First-principles data

Task: estimate the DFT-PBEsol result for tin at the indium position (Sn_{In}) in Cd2In3AlO8 in R-3m (1 in 6).
Answer: calculated largest energy gap near the Fermi level 0.956 eV and calculated E_LUMO − E_HOMO 0.000 eV

Q: What does DFT-PBEsol give for a neutral radium vacancy (V_{Ra}) in Ra2ScWO6 in Fm-3m (40-atom cell)?
A: The density of states within about 0.4 eV of the Fermi energy is 0.200 states/eV per atom.

Task: estimate the DFT-r2SCAN result for the ScPt2Zn(110) surface in P4/mmm (7.0 Å film).
Answer: specific surface energy 1.21 J m⁻²

Q: What does r2SCAN+rVV10 give for a neutral tin vacancy (V_{Sn}) in Sr3PtIn3Sn2 in P31m (27-atom cell, from the pure elements) (remark: doubtful: it includes the strain energy of another functional's geometry)?
A: The defect formation enthalpy ΔHf is 1.22 eV.

Q: What does BEEF-vdW give for lead at the aluminum position (Pb_{Al}) in La3Al2O7 in I4/mmm (1 in 8) (remark: doubtful: it includes the strain energy of another functional's geometry)?
A: The ΔE_sub is 7.02 eV.

Q: What does DFT-r2SCAN give for Si substituting for Bi in Ba2SrNBi in P2/m (1 in 6) (remark: doubtful)?
A: The total spin moment ms of the cell is 0.250 Bohr magnetons and the maximum local spin moment is 0.048 Bohr magnetons.

Task: estimate the DFT-PBEsol result for a neutral silicon vacancy (V_{Si}) in CaIr2Si in I41/amd (32-atom cell).
Answer: density of states within about 0.4 eV of the Fermi energy 0.566 states/eV per atom

Q: What does SevenNet-0 (machine-learned potential) give for Zr2Ni4ZnAl in P-3m1?
A: The second-order elastic constant C44 is 34.30 GPa, the ν (Hill average) is 0.391, the vL (polycrystal) is 5.290 km s⁻¹, the shear sound speed (polycrystalline) is 2.242 km s⁻¹ and the θD from the mean sound velocity is 307.4 K.